| compound | space group | system | theory | remark | result |
|---|---|---|---|---|---|
| hexagonal WSe3 | P6/mmm | - | DFT-r2SCAN | - | electronic DOS in a window of about ±0.4 eV centered on the Fermi energy 0.656 states/eV per atom |
| rhombohedral CdMnSe2 | R-3m | +1.5% uniaxial strain along [0001] | WC | - | electronic DOS in a window of about ±0.4 eV centered on the Fermi energy 0.175 states/eV per atom; maximum local spin moment 4.296 Bohr magnetons |
| tetragonal La3BiAl2O9 | P4/mmm | - | revPBE | doubtful | electronic DOS in a window of about ±0.4 eV centered on the Fermi energy 0.290 states/eV per atom |
| trigonal Sb3B5N8 | P3m1 | - | vdW-DF | - | electronic DOS in a window of about ±0.4 eV centered on the Fermi energy 0.108 states/eV per atom |
| orthorhombic TeSe3 | Fmmm | - | DFT (LDA) | - | electronic DOS in a window of about ±0.4 eV centered on the Fermi energy 0.520 states/eV per atom |
| Sn3Ta3C4Ge2 | P3m1 | - | DFT-r2SCAN | - | electronic DOS in a window of about ±0.4 eV centered on the Fermi energy 0.452 states/eV per atom |
| Ta3VSe10 | Cm | - | RPBE | - | electronic DOS in a window of about ±0.4 eV centered on the Fermi energy 0.496 states/eV per atom |
| luberoite (Pt5Se4) | - | -3% biaxial strain in the (001) plane | DFT-PBEsol | - | electronic DOS in a window of about ±0.4 eV centered on the Fermi energy 0.306 states/eV per atom; strain energy 26.90 meV per atom; ⟨σ_∥⟩ (tension positive) -8.073 GPa |
| CoPd3Cu2Sn6 | P-3m1 | - | DFT-r2SCAN | - | electronic DOS in a window of about ±0.4 eV centered on the Fermi energy 0.465 states/eV per atom |
| tetragonal CaLa2Cu2O6 | I4/mmm | - | DFT-PBEsol | - | electronic DOS in a window of about ±0.4 eV centered on the Fermi energy 0.150 states/eV per atom |
| monoclinic WMo7N8 | Cm | - | revPBE | - | electronic DOS in a window of about ±0.4 eV centered on the Fermi energy 0.405 states/eV per atom |
| trigonal Al4ZrC4 | P-3m1 | - | DFT-PBE | - | electronic DOS in a window of about ±0.4 eV centered on the Fermi energy 0.120 states/eV per atom |
| orthorhombic CuGaSTe | Aem2 | - | MS2 | - | electronic DOS in a window of about ±0.4 eV centered on the Fermi energy 0.092 states/eV per atom |
| monoclinic NbW2Mo | P2/m | - | revPBE | - | electronic DOS in a window of about ±0.4 eV centered on the Fermi energy 0.443 states/eV per atom |
| monoclinic Co3Ni2Si10 | C2/m | -3% uniaxial strain along [010] | SCAN | - | electronic DOS in a window of about ±0.4 eV centered on the Fermi energy 0.203 states/eV per atom |
| monoclinic Ta5NbN6 | Cm | +0.5% biaxial strain in the (010) plane | revTPSS | - | electronic DOS in a window of about ±0.4 eV centered on the Fermi energy 0.114 states/eV per atom |
| hexagonal HfMn6Sn4Ge2 | P6/mmm | - | DFT-PBEsol | - | electronic DOS in a window of about ±0.4 eV centered on the Fermi energy 0.556 states/eV per atom; near-E_F spin polarization -3.43 %; maximum local spin moment 2.181 Bohr magnetons |
| NbSi3C2Ge2 | P3m1 | on the lattice of PbSi3C2Ge2 | vdW-DF-cx | - | electronic DOS in a window of about ±0.4 eV centered on the Fermi energy 0.442 states/eV per atom |
| hexagonal Zr2Mo2C3Si | P6_3mc | +1.5% uniaxial strain along [1-100] | DFT-r2SCAN | - | electronic DOS in a window of about ±0.4 eV centered on the Fermi energy 0.360 states/eV per atom; strain energy 2.688 meV per atom; longitudinal stress in uniaxial tension (+) or compression (−) 4.359 GPa |
| monoclinic PtNiSi2 | Pm | - | WC | - | electronic DOS in a window of about ±0.4 eV centered on the Fermi energy 0.295 states/eV per atom |
| Re4S3Se4Te | Cm | - | r²SCAN+D3(BJ) | - | electronic DOS in a window of about ±0.4 eV centered on the Fermi energy 0.280 states/eV per atom |
| TaNbMoP3 | Amm2 | +2% uniaxial strain along [100] | DFT-r2SCAN | - | electronic DOS in a window of about ±0.4 eV centered on the Fermi energy 0.354 states/eV per atom; strain energy 6.068 meV per atom; longitudinal stress in uniaxial tension (+) or compression (−) 6.310 GPa |
| monoclinic Nb3AsP2 | Cm | Cm order with 42% unlike pairs | DFT (LDA) | - | electronic DOS in a window of about ±0.4 eV centered on the Fermi energy 0.273 states/eV per atom |
| Hf3Zr3SiC2N3 | Cm | - | DFT-PBEsol | - | electronic DOS in a window of about ±0.4 eV centered on the Fermi energy 0.280 states/eV per atom |
| V2WMoS8 | Pmm2 | +3% biaxial strain in the (010) plane | PBE+D3(BJ) | doubtful | electronic DOS in a window of about ±0.4 eV centered on the Fermi energy 0.455 states/eV per atom |
| monoclinic LiZn2O3 | C2/c | - | DFT-r2SCAN | doubtful | electronic DOS in a window of about ±0.4 eV centered on the Fermi energy 0.574 states/eV per atom |
| trigonal Hf3ZrNb2N6 | P3m1 | -1.2% biaxial strain in the (0001) plane | DFT-PBE | - | electronic DOS in a window of about ±0.4 eV centered on the Fermi energy 0.374 states/eV per atom; ⟨σ_∥⟩ (tension positive) -4.672 GPa |
| trigonal SnZrNb2S8 | P3m1 | - | DFT (LDA) | - | electronic DOS in a window of about ±0.4 eV centered on the Fermi energy 0.344 states/eV per atom |
| monoclinic TaVS5 | P2/m | at 4 GPa | DFT-PBEsol | - | electronic DOS in a window of about ±0.4 eV centered on the Fermi energy 0.473 states/eV per atom |
| trigonal Sr3Nb2SnO9 | P-3m1 | - | DFT-PBEsol | - | electronic DOS in a window of about ±0.4 eV centered on the Fermi energy 0.272 states/eV per atom |
| orthorhombic IrCo2 | Immm | - | rSCAN | - | electronic DOS in a window of about ±0.4 eV centered on the Fermi energy 1.184 states/eV per atom; maximum local spin moment 1.924 Bohr magnetons |
| tetragonal Co4NiSi10 | I4/m | -1.5% biaxial strain in the (001) plane | DFT-PBE | - | electronic DOS in a window of about ±0.4 eV centered on the Fermi energy 0.279 states/eV per atom |